Formula	Case	Method	Remark	Result
amorphous In2O3	O atom (bonded to 4 In; 3.12 Å from the defect) at interstitial H (charge -1; as a hydroxyl; nearest metals In at 2.6 Å, In at 2.7 Å, In at 2.8 Å, In at 2.9 Å and In at 2.9 Å)	HSE06 on r2SCAN geometries	such values missed their lab check; a learned potential made the glass; it may ionize in a larger cell; metals trap two of the electrons, and in HSE06 such forms are almost never as stable as charge +1; includes a lasting rearrangement of the glass	quadrupole coupling C_Q of ¹⁷O 2.39 MHz
low-density non-crystalline InGaZnO4 (mass density 4.75 g/cm³)	O atom (bonded to 2 Ga and 1 Zn; 2.84 Å from the defect) at interstitial H (charge -1; as H on metal; nearest metals Ga at 1.6 Å, Ga at 3.3 Å, Zn at 3.5 Å, Zn at 3.5 Å and Ga at 3.6 Å)	HSE06 on r2SCAN geometries	such values missed their lab check; a learned potential made the glass; usually not the lowest form at this charge; includes a lasting rearrangement of the glass	quadrupole coupling C_Q of ¹⁷O 5.64 MHz
amorphous In-Zn oxide (In:Zn = 1:3)	O atom (bonded to 2 In and 2 Zn; 3.54 Å from the defect) at interstitial H (charge -1; as H on metal; nearest metals Zn at 1.7 Å, In at 1.9 Å, Zn at 2.6 Å, Zn at 2.8 Å and Zn at 3.2 Å)	r2SCAN	such values missed their lab check; a learned potential made the glass; usually not the lowest form at this charge	quadrupole coupling C_Q of ¹⁷O -2.04 MHz; field-gradient asymmetry η 0.43
a-InGaZnO (In:Ga:Zn = 2:3:1)	O atom (bonded to 2 Ga and 1 Zn; 3.09 Å from the defect) at an O vacancy (charge 0; the missing O was bonded to 1 In and 2 Ga; nearest metals Ga at 1.4 Å, Ga at 1.7 Å, In at 2.3 Å, Ga at 3.5 Å and Zn at 3.6 Å)	r2SCAN	such values missed their lab check; a learned potential made the glass	quadrupole coupling C_Q of ¹⁷O 6.46 MHz; field-gradient asymmetry η 0.24
a-InGaZnO (In:Ga:Zn = 1:1:4)	O atom (bonded to 2 Ga and 1 Zn; 3.82 Å from the defect) (the lower in coupling of 2 such) at interstitial H (charge +1; as a hydroxyl; nearest metals Zn at 2.3 Å, Zn at 2.5 Å, Zn at 2.5 Å, In at 2.6 Å and Ga at 2.7 Å)	HSE06 on r2SCAN geometries	such values missed their lab check; a learned potential made the glass	quadrupole coupling C_Q of ¹⁷O 3.84 MHz
amorphous indium-gallium oxide (3:1 In:Ga)	O atom (bonded to 3 In; 3.82 Å from the defect) at an O vacancy holding two H (charge +2; as one H on metal and a hydroxyl; the missing O was bonded to 2 In and 2 Ga; nearest metals Ga at 2.0 Å, In at 2.2 Å, Ga at 2.2 Å, In at 2.7 Å and Ga at 3.4 Å)	r2SCAN	such values missed their lab check; a learned potential made the glass	quadrupole coupling C_Q of ¹⁷O 5.83 MHz; field-gradient asymmetry η 0.36
a-InGaZnO (In:Ga:Zn = 1:1:2)	O atom (bonded to 2 Ga and 1 Zn; 2.65 Å from the defect) at an O vacancy holding one H (charge -1; as H on metal; the missing O was bonded to 2 Ga and 1 Zn; nearest metals In at 1.8 Å, Zn at 2.1 Å, Ga at 2.7 Å, In at 3.0 Å and Ga at 3.1 Å)	r2SCAN	such values missed their lab check; a learned potential made the glass; it may ionize in a larger cell; metals trap two of the electrons, and in HSE06 such forms are almost never as stable as charge +1	quadrupole coupling C_Q of ¹⁷O -3.70 MHz; field-gradient asymmetry η 0.48
a-InGaZnO (In:Ga:Zn = 4:1:1)	O atom (bonded to 2 In and 1 Ga; 3.33 Å from the defect) at an O vacancy (charge +2; the missing O was bonded to 2 In and 2 Ga; nearest metals Ga at 2.2 Å, In at 2.3 Å, In at 2.5 Å, Ga at 2.8 Å and Zn at 3.3 Å)	HSE06 on r2SCAN geometries	such values missed their lab check; a learned potential made the glass; includes a lasting rearrangement of the glass	quadrupole coupling C_Q of ¹⁷O 4.27 MHz
a-InGaZnO (In:Ga:Zn = 3:1:2)	O atom (bonded to 3 In at 2.08 to 2.18 Å), defect-free, melt-quenched sample 2	HSE06 on r2SCAN geometries	such values missed their lab check; a learned potential made the glass	quadrupole coupling C_Q of ¹⁷O 5.33 MHz
amorphous indium-zinc oxide (2:1 In:Zn)	O atom (bonded to 3 In and 1 Zn; 3.50 Å from the defect) at interstitial H (charge +1; as a hydroxyl; nearest metals In at 2.4 Å, In at 2.7 Å, In at 2.8 Å, In at 2.9 Å and In at 3.3 Å)	HSE06 on r2SCAN geometries	such values missed their lab check; a learned potential made the glass	quadrupole coupling C_Q of ¹⁷O -0.90 MHz
amorphous Ga-Zn oxide (Ga:Zn = 2:1)	O atom (bonded to 3 Ga at 1.84 to 1.88 Å), defect-free, quenched sample 1	r2SCAN	such values missed their lab check; a learned potential made the glass	quadrupole coupling C_Q of ¹⁷O 5.63 MHz; field-gradient asymmetry η 0.05
amorphous gallium-zinc oxide (1:1 Ga:Zn)	O atom (bonded to 1 Ga and 2 Zn at 1.85 to 1.97 Å), defect-free, melt-quenched sample 2	LAK on r2SCAN geometries	such values missed their lab check; a learned potential made the glass	quadrupole coupling C_Q of ¹⁷O 5.32 MHz